Calculated properties

- Pd3Sn(100) (Pm-3m) deposited on C(100) (Fd-3m): r2SCAN+rVV10 shortest interatomic distance across the interface 2.03 Å
- Ta2N(10-10) (P-31m) deposited on BaS(100) (Fm-3m): r2SCAN+rVV10 shortest interatomic distance across the interface 2.50 Å, interface dipole barrier 2.25 eV